Within vdW-DF3-opt2, MgTi2Ir3 (P4/mmm) is found to have a cell volume per atom of 15.0 Å³/atom.